Calculated properties

[hybrid DFT (HSE06)] ZrO2 (polar orthorhombic, No. 29) doped with Zn and W on 3.12% and 3.12% of the cation sites respectively, zero external stress, one Zr30ZnWO64 SQS supercell, one domain, index 1 for the long axis and 3 for the polar axis, pointing along P relative to fluorite (remark: not checked against measurements): stress-form piezoelectric constant (e33) = -1.73 C/m2, stress-form piezoelectric constant (e31) = -3.00 C/m2, stress-form piezoelectric constant (e32) = -2.15 C/m2, stress-form piezoelectric constant (e15) = -0.44 C/m2, stress-form piezoelectric constant (e24) = 0.57 C/m2
[DFT (LDA)] wurtzite Al0.67Sc0.33N with In on 4.17% of the cation sites, stress-free, one quasi-random Al30Sc16In2N48 cell, single domain (remark: not checked against measurements): stress-form piezoelectric constant (e33) = 2.79 C/m2, stress-form piezoelectric constant (e31) = -0.81 C/m2, stress-form piezoelectric constant (e15) = -0.27 C/m2, piezoelectric stress constant e31,f of a clamped thin film = -2.89 C/m2
[DFT (PBEsol)] polar orthorhombic (Pca2_1) HfO2, Y on 12.5% of cation sites, Ce on 6.25% of cation sites, compensating O vacancies on 3.12% of O sites, zero external stress, one Hf26Y4Ce2O62 SQS supercell, one domain, index 1 for the long axis and 3 for the polar axis, pointing along P relative to fluorite (remark: not checked against measurements; the polar phase is strongly distorted): stress-form piezoelectric constant (e33) = -0.51 C/m2, stress-form piezoelectric constant (e31) = -0.17 C/m2, stress-form piezoelectric constant (e32) = -0.73 C/m2, stress-form piezoelectric constant (e15) = 0.22 C/m2, stress-form piezoelectric constant (e24) = 0.56 C/m2
[DFT (PBEsol)] wurtzite Al0.67Sc0.33N with Zn on 8.33% of the cation sites and Si on 8.33% of the cation sites, stress-free, one quasi-random Al24Sc16Si4Zn4N48 cell, single domain (remark: not checked against measurements): stress-form piezoelectric constant (e33) = 2.69 C/m2, stress-form piezoelectric constant (e31) = -0.74 C/m2, stress-form piezoelectric constant (e15) = -0.28 C/m2, piezoelectric stress constant e31,f of a clamped thin film = -2.63 C/m2
[hybrid DFT (HSE06)] tellurium-doped ZrO2 in the polar Pca2_1 phase, Te on 3.12% of cation sites, zero external stress, one Zr31TeO64 SQS supercell, one domain, index 1 for the long axis and 3 for the polar axis, pointing along P relative to fluorite (remark: not checked against measurements): stress-form piezoelectric constant (e33) = -1.20 C/m2, stress-form piezoelectric constant (e31) = -1.95 C/m2, stress-form piezoelectric constant (e32) = -1.62 C/m2, stress-form piezoelectric constant (e15) = -0.32 C/m2, stress-form piezoelectric constant (e24) = 0.64 C/m2
[DFT (LDA)] HfO2 (polar orthorhombic, No. 29) doped with Gd and Nb on 3.12% and 3.12% of the cation sites respectively, zero external stress, one Hf30GdNbO64 SQS supercell, one domain, index 1 for the long axis and 3 for the polar axis, pointing along P relative to fluorite (remark: not checked against measurements): stress-form piezoelectric constant (e33) = -1.51 C/m2, stress-form piezoelectric constant (e31) = -1.36 C/m2, stress-form piezoelectric constant (e32) = -1.40 C/m2, stress-form piezoelectric constant (e15) = -0.17 C/m2, stress-form piezoelectric constant (e24) = 0.74 C/m2
[r2SCAN+rVV10] ZrO2 (polar orthorhombic, No. 29) doped with Y and Nb on 6.25% and 6.25% of the cation sites respectively, zero external stress, one Zr28Y2Nb2O64 SQS supercell, one domain, index 1 for the long axis and 3 for the polar axis, pointing along P relative to fluorite (remark: not checked against measurements): stress-form piezoelectric constant (e33) = -1.75 C/m2, stress-form piezoelectric constant (e31) = -1.87 C/m2, stress-form piezoelectric constant (e32) = -1.97 C/m2, stress-form piezoelectric constant (e15) = -0.27 C/m2, stress-form piezoelectric constant (e24) = 0.79 C/m2
[DFT (r2SCAN)] wz-AlN with a cation-site In concentration of 33.3%, (0001)-oriented film at -2% biaxial strain, single Al32In16N48 special quasirandom structure, monodomain (remark: not checked against measurements): stress-form piezoelectric constant (e33) = 0.95 C/m2, stress-form piezoelectric constant (e31) = -0.70 C/m2, stress-form piezoelectric constant (e15) = -0.50 C/m2, piezoelectric stress constant e31,f of a clamped thin film = -0.97 C/m2
[r2SCAN+rVV10] Al0.67Sc0.33N (wurtzite), Ge content 18.8% of cation sites, compensating cation vacancies 6.25% of cation sites, unstressed single-domain crystal, disorder represented by a single Al20Sc16Ge9N48 quasirandom cell (remark: not checked against measurements): stress-form piezoelectric constant (e33) = 2.50 C/m2, stress-form piezoelectric constant (e31) = -0.51 C/m2, stress-form piezoelectric constant (e15) = -0.22 C/m2, piezoelectric stress constant e31,f of a clamped thin film = -1.93 C/m2
[DFT (r2SCAN)] wurtzite-structure AlN containing 16.7 at.% magnesium and 16.7 at.% hafnium relative to total cations, (0001)-oriented film at +3% biaxial strain, single Al32Mg8Hf8N48 special quasirandom structure, monodomain (remark: not checked against measurements): stress-form piezoelectric constant (e33) = 3.40 C/m2, stress-form piezoelectric constant (e31) = -0.57 C/m2, stress-form piezoelectric constant (e15) = -0.07 C/m2, piezoelectric stress constant e31,f of a clamped thin film = -3.16 C/m2
[DFT (PBEsol)] cerium-doped HfO2 in the polar Pca2_1 phase, Ce on 12.5% of cation sites, coherently strained (001) film, 0% biaxial, disorder represented by one Hf28Ce4O64 quasirandom cell, single ferroelectric domain, 1-axis long, 3-axis parallel to the fluorite-referenced polarization (remark: not checked against measurements): stress-form piezoelectric constant (e33) = -1.45 C/m2, stress-form piezoelectric constant (e31) = -1.40 C/m2, stress-form piezoelectric constant (e32) = -1.30 C/m2, stress-form piezoelectric constant (e15) = -0.15 C/m2, stress-form piezoelectric constant (e24) = 0.68 C/m2
[DFT (LDA)] polar orthorhombic (Pca21) ZrO2 with Y on 6.25% of the cation sites and compensating vacancies on 1.56% of the O sites, (111) film at 0% biaxial strain, one quasi-random Zr30Y2O63 cell, single domain, axis 1 the long one and 3 along the polarization as counted from fluorite (remark: not checked against measurements): stress-form piezoelectric constant (e33) = -1.55 C/m2, stress-form piezoelectric constant (e31) = -0.67 C/m2, stress-form piezoelectric constant (e32) = -1.58 C/m2, stress-form piezoelectric constant (e15) = -0.07 C/m2, stress-form piezoelectric constant (e24) = 0.79 C/m2
[hybrid DFT (HSE06)] polar orthorhombic ZrO2 (space group Pca2_1) with 3.12% of the cations replaced by Ga and 1.56% of the anions replaced by F, zero external stress, one Zr31GaO63F SQS supercell, one domain, index 1 for the long axis and 3 for the polar axis, pointing along P relative to fluorite (remark: not checked against measurements): stress-form piezoelectric constant (e33) = -1.45 C/m2, stress-form piezoelectric constant (e31) = -2.20 C/m2, stress-form piezoelectric constant (e32) = -1.81 C/m2, stress-form piezoelectric constant (e15) = -0.39 C/m2, stress-form piezoelectric constant (e24) = 0.66 C/m2
[DFT (LDA)] Pca2₁ ZrO2, single-domain (011) epitaxial film at +3% in-plane biaxial strain, 1 ∥ long axis, 3 ∥ polarization defined relative to the fluorite phase (remark: not checked against measurements): stress-form piezoelectric constant (e33) = -2.00 C/m2, stress-form piezoelectric constant (e31) = -2.73 C/m2, stress-form piezoelectric constant (e32) = -2.28 C/m2, stress-form piezoelectric constant (e15) = -0.51 C/m2, stress-form piezoelectric constant (e24) = 0.70 C/m2
[hybrid DFT (HSE06)] polar orthorhombic (Pca21) HfO2 with Tm on 12.5% of the cation sites and compensating vacancies on 3.12% of the O sites, stress-free, one quasi-random Hf28Tm4O62 cell, single domain, axis 1 the long one and 3 along the polarization as counted from fluorite (remark: not checked against measurements): stress-form piezoelectric constant (e33) = -0.56 C/m2, stress-form piezoelectric constant (e31) = -0.42 C/m2, stress-form piezoelectric constant (e32) = -0.94 C/m2, stress-form piezoelectric constant (e15) = 0.12 C/m2, stress-form piezoelectric constant (e24) = 0.59 C/m2
[DFT (LDA)] Be-doped polar orthorhombic ZrO2 (Pca2₁) with Be on 3.12% of cation sites and charge-compensating vacancies on 1.56% of O sites, coherently strained (001) film, 0% biaxial, disorder represented by one Zr31BeO63 quasirandom cell, single ferroelectric domain, 1-axis long, 3-axis parallel to the fluorite-referenced polarization (remark: not checked against measurements): stress-form piezoelectric constant (e33) = -2.05 C/m2, stress-form piezoelectric constant (e31) = -0.99 C/m2, stress-form piezoelectric constant (e32) = -1.75 C/m2, stress-form piezoelectric constant (e15) = 0.05 C/m2, stress-form piezoelectric constant (e24) = 0.77 C/m2
[r2SCAN+rVV10] wz-AlN with a cation-site Lu concentration of 33.3%, (0001)-oriented film at +3% biaxial strain, single Al32Lu16N48 special quasirandom structure, monodomain (remark: not checked against measurements): stress-form piezoelectric constant (e33) = 2.92 C/m2, stress-form piezoelectric constant (e31) = -0.67 C/m2, stress-form piezoelectric constant (e15) = -0.11 C/m2, piezoelectric stress constant e31,f of a clamped thin film = -2.56 C/m2
[r2SCAN+rVV10] wz-AlN with a cation-site Y concentration of 8.33%, (0001)-oriented film at +3% biaxial strain, single Al44Y4N48 special quasirandom structure, monodomain (remark: not checked against measurements): stress-form piezoelectric constant (e33) = 2.32 C/m2, stress-form piezoelectric constant (e31) = -0.48 C/m2, stress-form piezoelectric constant (e15) = -0.13 C/m2, piezoelectric stress constant e31,f of a clamped thin film = -1.46 C/m2
[r2SCAN+rVV10] Al-doped polar orthorhombic Hf0.5Zr0.5O2 (Pca2₁) with Al on 6.25% of cation sites and charge-compensating vacancies on 1.56% of O sites, coherently strained (001) film, +2% biaxial, disorder represented by one Hf15Zr15Al2O63 quasirandom cell, single ferroelectric domain, 1-axis long, 3-axis parallel to the fluorite-referenced polarization (remark: not checked against measurements): stress-form piezoelectric constant (e33) = -1.81 C/m2, stress-form piezoelectric constant (e31) = -2.78 C/m2, stress-form piezoelectric constant (e32) = -1.77 C/m2, stress-form piezoelectric constant (e15) = -0.58 C/m2, stress-form piezoelectric constant (e24) = 0.74 C/m2
[DFT (r2SCAN)] Hf0.5Zr0.5O2 (polar orthorhombic, No. 29) doped with Ge and Ti on 6.25% and 6.25% of the cation sites respectively, zero external stress, one Hf14Zr14Ge2Ti2O64 SQS supercell, one domain, index 1 for the long axis and 3 for the polar axis, pointing along P relative to fluorite (remark: not checked against measurements; functionals disagree widely): stress-form piezoelectric constant (e33) = -3.45 C/m2
[DFT (LDA)] polar orthorhombic (Pca2_1) ZrO2, Y on 6.25% of cation sites, Gd on 6.25% of cation sites, compensating O vacancies on 3.12% of O sites, zero external stress, one Zr28Y2Gd2O62 SQS supercell, one domain, index 1 for the long axis and 3 for the polar axis, pointing along P relative to fluorite (remark: not checked against measurements; a more distorted form of the stress-free polar phase is lower): stress-form piezoelectric constant (e33) = -0.70 C/m2, stress-form piezoelectric constant (e31) = 2.54 C/m2, stress-form piezoelectric constant (e32) = -0.97 C/m2, stress-form piezoelectric constant (e15) = 0.20 C/m2, stress-form piezoelectric constant (e24) = 0.98 C/m2
[r2SCAN+rVV10] polar orthorhombic (Pca21) Hf0.5Zr0.5O2 with Gd on 6.25% of the cation sites and compensating vacancies on 1.56% of the O sites, (111) film at +1% biaxial strain, one quasi-random Hf15Zr15Gd2O63 cell, single domain, axis 1 the long one and 3 along the polarization as counted from fluorite (remark: not checked against measurements): stress-form piezoelectric constant (e33) = -1.38 C/m2, stress-form piezoelectric constant (e31) = -1.67 C/m2, stress-form piezoelectric constant (e32) = -1.70 C/m2, stress-form piezoelectric constant (e15) = -0.25 C/m2, stress-form piezoelectric constant (e24) = 0.66 C/m2
[DFT (LDA)] germanium-doped Hf0.25Zr0.75O2 in the polar Pca2_1 phase, Ge on 6.25% of cation sites, zero external stress, one Zr23Hf7Ge2O64 SQS supercell, one domain, index 1 for the long axis and 3 for the polar axis, pointing along P relative to fluorite (remark: not checked against measurements): stress-form piezoelectric constant (e33) = -1.85 C/m2, stress-form piezoelectric constant (e31) = -1.75 C/m2, stress-form piezoelectric constant (e32) = -1.83 C/m2, stress-form piezoelectric constant (e15) = -0.28 C/m2, stress-form piezoelectric constant (e24) = 0.99 C/m2
[r2SCAN+rVV10] wurtzite-structure AlN containing 8.33 at.% calcium and 8.33 at.% titanium relative to total cations, unstressed single-domain crystal, disorder represented by a single Al40Ca4Ti4N48 quasirandom cell (remark: not checked against measurements): stress-form piezoelectric constant (e33) = 1.67 C/m2, stress-form piezoelectric constant (e31) = -0.55 C/m2, stress-form piezoelectric constant (e15) = -0.32 C/m2, piezoelectric stress constant e31,f of a clamped thin film = -1.21 C/m2
[r2SCAN+rVV10] polar orthorhombic (Pca21) HfO2 with Ca on 3.12% of the cation sites and compensating vacancies on 1.56% of the O sites, (111) film at -1% biaxial strain, one quasi-random Hf31CaO63 cell, single domain, axis 1 the long one and 3 along the polarization as counted from fluorite (remark: not checked against measurements): stress-form piezoelectric constant (e33) = -1.45 C/m2, stress-form piezoelectric constant (e31) = -1.17 C/m2, stress-form piezoelectric constant (e32) = -1.46 C/m2, stress-form piezoelectric constant (e15) = -0.15 C/m2, stress-form piezoelectric constant (e24) = 0.60 C/m2
[DFT (PBEsol)] Sc-doped wurtzite GaN with Sc on 33.3% of cation sites, filling adjacent (0001) planes one after another, monodomain state, Ga32Sc16N48 cell at its equilibrium lattice parameters (remark: not checked against measurements): stress-form piezoelectric constant (e33) = 0.98 C/m2, stress-form piezoelectric constant (e31) = -0.37 C/m2, stress-form piezoelectric constant (e15) = -0.36 C/m2, piezoelectric stress constant e31,f of a clamped thin film = -0.76 C/m2
[r2SCAN+rVV10] wurtzite-structure AlN containing 8.33 at.% calcium and 8.33 at.% hafnium relative to total cations, (0001)-oriented film at +1% biaxial strain, single Al40Ca4Hf4N48 special quasirandom structure, monodomain (remark: not checked against measurements): stress-form piezoelectric constant (e33) = 1.97 C/m2, stress-form piezoelectric constant (e31) = -0.60 C/m2, stress-form piezoelectric constant (e15) = -0.27 C/m2, piezoelectric stress constant e31,f of a clamped thin film = -1.46 C/m2
[DFT (r2SCAN)] wurtzite-structure AlN containing 8.33 at.% magnesium and 8.33 at.% hafnium relative to total cations, (0001)-oriented film at -2% biaxial strain, single Al40Mg4Hf4N48 special quasirandom structure, monodomain (remark: not checked against measurements): stress-form piezoelectric constant (e33) = 1.43 C/m2, stress-form piezoelectric constant (e31) = -0.74 C/m2, stress-form piezoelectric constant (e15) = -0.44 C/m2, piezoelectric stress constant e31,f of a clamped thin film = -1.21 C/m2
[hybrid DFT (HSE06)] HfO2 (polar orthorhombic, No. 29) doped with Gd and Ta on 12.5% and 12.5% of the cation sites respectively, zero external stress, one Hf24Gd4Ta4O64 SQS supercell, one domain, index 1 for the long axis and 3 for the polar axis, pointing along P relative to fluorite (remark: not checked against measurements): stress-form piezoelectric constant (e33) = -1.66 C/m2, stress-form piezoelectric constant (e31) = -2.52 C/m2, stress-form piezoelectric constant (e32) = -1.66 C/m2, stress-form piezoelectric constant (e15) = -0.41 C/m2, stress-form piezoelectric constant (e24) = 0.60 C/m2
[r2SCAN+rVV10] Ba-doped polar orthorhombic Hf0.5Zr0.5O2 (Pca2₁) with Ba on 3.12% of cation sites and charge-compensating vacancies on 1.56% of O sites, coherently strained (001) film, -2% biaxial, disorder represented by one Zr16Hf15BaO63 quasirandom cell, single ferroelectric domain, 1-axis long, 3-axis parallel to the fluorite-referenced polarization (remark: not checked against measurements; functionals disagree widely): stress-form piezoelectric constant (e33) = -0.98 C/m2
[r2SCAN+rVV10] wurtzite AlN with In on 16.7% of the cation sites, with the dopants filling whole columns along c, stress-free, Al40In8N48 cell, single domain (remark: not checked against measurements): stress-form piezoelectric constant (e33) = 1.44 C/m2, stress-form piezoelectric constant (e31) = -0.60 C/m2, stress-form piezoelectric constant (e15) = -0.35 C/m2, piezoelectric stress constant e31,f of a clamped thin film = -1.03 C/m2
[DFT (LDA)] cerium-doped Hf0.5Zr0.5O2 in the polar Pca2_1 phase, Ce on 6.25% of cation sites, coherently strained (001) film, -3% biaxial, disorder represented by one Hf15Zr15Ce2O64 quasirandom cell, single ferroelectric domain, 1-axis long, 3-axis parallel to the fluorite-referenced polarization (remark: not checked against measurements; functionals disagree widely): stress-form piezoelectric constant (e33) = -0.84 C/m2